First-principles data

Ba2SrAs2 [P-3m1], -0.75% biaxial strain in the (0001) plane
functional: PET-OMAD-S (machine-learned potential)
E_strained − E_unstrained: 0.834 meV per atom
half-trace of the in-plane stress tensor (compression negative): -0.534 GPa

Pb4SeTe3 [P4/mmm], -3% biaxial strain in the (110) plane
functional: DFT-PBEsol
E_strained − E_unstrained: 26.95 meV per atom
half-trace of the in-plane stress tensor (compression negative): -4.870 GPa

Ga6Se5S [#156], +2.4% [1-100] uniaxial strain, lateral dimensions fixed
functional: rVV10
E_strained − E_unstrained: 3.839 meV per atom
σ (uniaxial, tension positive): 1.999 GPa

CaSiTeO6 [#188], +4.5% [0001] uniaxial strain
functional: DFT-PBEsol
E_strained − E_unstrained: 10.43 meV per atom
σ (uniaxial, tension positive): 6.068 GPa

Rb2NaP [#194], +0.75% biaxial strain parallel to (0001)
functional: DFT (LDA)
E_strained − E_unstrained: 0.447 meV per atom
half-trace of the in-plane stress tensor (compression negative): 0.306 GPa

Hg3SSe2 [#156], -1.6% [11-20] uniaxial strain
functional: PET-MAD-S 1.6 (machine-learned potential)
E_strained − E_unstrained: 0.885 meV per atom
σ (uniaxial, tension positive): -0.593 GPa

TiMo2TaSi4 [#25], +1.5% [010] uniaxial strain
functional: PET-OMAD-S (machine-learned potential)
E_strained − E_unstrained: 2.183 meV per atom
σ (uniaxial, tension positive): 3.403 GPa

Hf8Rh2AgAu [#139], biaxially strained by -3% in the (110) plane, cell otherwise fixed
functional: PET-MAD-S 1.6 (machine-learned potential)
E_strained − E_unstrained: 31.34 meV per atom
half-trace of the in-plane stress tensor (compression negative): -9.196 GPa

thortveitite (Sc2Si2O7) [C2/m], +3% biaxial strain in the (100) plane, other dimensions held
functional: mBEEF
E_strained − E_unstrained: 21.97 meV per atom
half-trace of the in-plane stress tensor (compression negative): 10.30 GPa

WZ indium phosphide, -0.75% [1-100] uniaxial strain
functional: DFT-PBEsol
E_strained − E_unstrained: 0.387 meV per atom
σ (uniaxial, tension positive): -0.660 GPa

SiSSe [Ima2], -1% biaxial strain in the (010) plane
functional: r²SCAN+D3(BJ)
E_strained − E_unstrained: 0.894 meV per atom
half-trace of the in-plane stress tensor (compression negative): -0.542 GPa

Sn3S4Se2 [#12], -3% [010] uniaxial strain
functional: rVV10
E_strained − E_unstrained: 6.983 meV per atom
σ (uniaxial, tension positive): -3.080 GPa

TiIrRhIn [#119], -1% biaxial strain parallel to (001)
functional: PET-OMAD-S (machine-learned potential)
E_strained − E_unstrained: 2.079 meV per atom
half-trace of the in-plane stress tensor (compression negative): -2.201 GPa

Ti3Pd5 [#123], +0.8% biaxial strain parallel to (110)
functional: MEAM (force field)
E_strained − E_unstrained: 1.874 meV per atom
half-trace of the in-plane stress tensor (compression negative): 2.413 GPa

Pb2SeTe [#129], +1.6% biaxial strain parallel to (001)
functional: PET-OMat-S (machine-learned potential)
E_strained − E_unstrained: 5.381 meV per atom
half-trace of the in-plane stress tensor (compression negative): 1.560 GPa

Na3In2GaO6 [#162], +2% [0001] uniaxial strain
functional: MACE-MPA-0 (machine-learned potential)
E_strained − E_unstrained: 2.908 meV per atom
σ (uniaxial, tension positive): 3.676 GPa

Ga3Al2BAs6 [#156], -0.8% biaxial strain parallel to (0001)
functional: PET-OMAD-S (machine-learned potential)
E_strained − E_unstrained: 1.353 meV per atom
half-trace of the in-plane stress tensor (compression negative): -1.292 GPa

HgMg3Se3Te [#156], -1.2% biaxial strain parallel to (11-20)
functional: DFT-r2SCAN
E_strained − E_unstrained: 1.620 meV per atom
half-trace of the in-plane stress tensor (compression negative): -0.742 GPa

In3Al2P3As2 [#44], -1% biaxial strain parallel to (001)
functional: DFT-PBEsol
E_strained − E_unstrained: 1.467 meV per atom
half-trace of the in-plane stress tensor (compression negative): -0.978 GPa

In4GeS3 [I4/mmm], -1% uniaxial strain along [100]
functional: PET-OMat-S (machine-learned potential)
E_strained − E_unstrained: 0.634 meV per atom
σ (uniaxial, tension positive): -0.908 GPa

chalcopyrite copper indium telluride, +5.4% shear, axes [110] and [001]
functional: DFT-r2SCAN
E_strained − E_unstrained: 8.226 meV per atom
shearing stress (τ): 1.606 GPa

ceria (cerium dioxide) [#225], +0.8% [110] uniaxial strain
functional: DFT-r2SCAN
E_strained − E_unstrained: 0.365 meV per atom
σ (uniaxial, tension positive): 1.367 GPa

wurtzite BeO [P63mc], +5.4% shear strain between [0001] and [1-100]
functional: r²SCAN-L
E_strained − E_unstrained: 8.875 meV per atom
shearing stress (τ): 7.611 GPa

TiGeO4 [#119], -1.2% biaxial strain parallel to (110)
functional: PBEsol+U
E_strained − E_unstrained: 2.690 meV per atom
half-trace of the in-plane stress tensor (compression negative): -3.071 GPa